formula & space group & system & experimental value & theory & remark & E$_{surf}$ [J m⁻²] \\
\hline
trigonal NiZnSn$_2$(10-10) & P-3m1, no. 164 & 7.2 Å thin film & - & GGA-PBEsol & - & 1.00 \\
epsilon-FeSi-type nickel monosilicide(110) & - & 9.5 Å thin film & - & r²SCAN & - & 1.06 \\
tetragonal RhAl$_3$(110) & P4/mmm, no. 123 & 8.0 Å thin film & - & LDA & doubtful: it includes the strain energy of another functional's geometry & 1.69 \\
A7 antimony(11-20) & - & 17.3 Å thin film & - & GGA-PBEsol & - & 0.54 \\
Mg3P2 & P-3m1 & (11-20) surface, 6.2 Å film & - & GGA-PBEsol & - & 0.99 \\
hexagonal NbCu(10-10) & P6$_3$/mmc, no. 194 & 6.9 Å thin film & - & PET-OMat-S (machine-learned potential) & - & 1.01 \\
orthorhombic potassium cadmium trichloride(010) & Pnma, no. 62 & 6.1 Å thin film & - & GGA-PBE & - & 0.14 \\
orthorhombic TiVSi$_4$(010) & Amm2, no. 38 & 5.2 Å thin film & - & GGA-PBE & - & 1.89 \\
orthorhombic tungsten diphosphide(010) & Cmc2$_1$, no. 36 & 5.6 Å thin film & - & r²SCAN & - & 1.48 \\
tetragonal Co$_2$FeAl(110) & P4/mmm, no. 123 & 8.1 Å thin film & - & GGA-PBEsol & doubtful: it includes the strain energy of another functional's geometry & 2.69 \\
millerite (nickel monosulfide) & - & (11-20) slab, 14.1 Å thin film & - & GGA-PBEsol & - & 0.80 \\
pyrite platinum diphosphide(001) & - & 5.7 Å thin film & - & LDA & doubtful: it includes the strain energy of another functional's geometry & 1.64 \\
rhombohedral potassium hexafluorobromate(11-20) & R-3, no. 148 & 11.3 Å thin film & - & GGA-PBEsol & - & 0.05 \\
monoclinic GeSiN$_2$O(100) & P2$_1$, no. 4 & 19.2 Å thin film & - & r2SCAN+rVV10 & doubtful: it includes the strain energy of another functional's geometry & 1.94 \\
rutile HfO2 & P42/mnm & (001) surface, 4.8 Å film & - & SevenNet-l3i5 (machine-learned potential) & - & 2.23 \\
tetragonal Zr$_3$Ga$_2$(100) & P4/mbm, no. 127 & 14.5 Å thin film & - & r²SCAN & doubtful: it includes the strain energy of another functional's geometry & 2.14 \\
PbTe & P63/mmc & (010) surface, 11.6 Å film & - & revTPSS & doubtful: it includes the strain energy of another functional's geometry & 0.29 \\
In2Ga2AlAs5 & R3m & (11-20) surface, 8.3 Å film & - & GGA-PBEsol & - & 0.59 \\
B2 ScAg(110) & Pm-3m, no. 221 & 12.2 Å thin film & - & LDA & doubtful: it includes the strain energy of another functional's geometry & 1.32 \\
rhombohedral NaCu$_4$Sb$_2$(11-20) & R-3m, no. 166 & 6.4 Å thin film & - & GGA-PBE & - & 0.60 \\
Ti & P6/mmm & (10-10) surface, 16.7 Å film & Ti (phase not stated): mean surface energy = 1.69 J/m² (at melting point) & LDA & - & 2.40 \\
rhombohedral In$_2$SbBi(11-20) & R3m, no. 160 & 7.2 Å thin film & - & PW91 & doubtful: it includes the strain energy of another functional's geometry & 0.35 \\
monoclinic KSb$_2$(010) & C2/m, no. 12 & 6.3 Å thin film & - & PET-OMat-S (machine-learned potential) & - & 0.23 \\
tetragonal Ti$_4$O$_5$(100) & I4/m, no. 87 & 9.9 Å thin film & - & GGA-PBE & - & 1.20 \\
NaCl-type yttrium arsenide(001) & - & 5.8 Å thin film & - & PET-OMAD-S (machine-learned potential) & - & 0.75 \\
bcc gold(110) & - & 9.2 Å thin film & Au (fcc, Fm-3m): mean surface energy = 1.4 J/m² (solid surface tension) & r²SCAN & doubtful: it includes the strain energy of another functional's geometry & 0.83 \\
monoclinic ordered GeS$_{0.2}$Te$_{0.8}$(010) & Cm, no. 8 & 4.1 Å thin film & - & GGA-PBEsol & doubtful: it includes the strain energy of another functional's geometry & 0.29 \\
monoclinic ordered Ga$_{0.5}$Al$_{0.5}$Sb(010) & Cm, no. 8 & 5.6 Å thin film & - & r²SCAN & doubtful: it includes the strain energy of another functional's geometry & 0.22 \\
rhombohedral Zn2AsBr & R3m & (11-20) slab, film 6.1 angstroms in thickness & - & LDA & - & 0.37 \\
monoclinic Ni$_3$Ga$_2$Sb$_2$(110) & C2/m, no. 12 & 10.9 Å thin film & - & GGA-PBE & - & 0.98 \\
monoclinic In$_2$GaAsP$_2$(010) & Cc, no. 9 & 12.3 Å thin film & - & r²SCAN & - & 0.69 \\
rock-salt MgS & Fm-3m & (001) surface, 7.8 Å film & - & PET-OMat-S (machine-learned potential) & - & 0.40 \\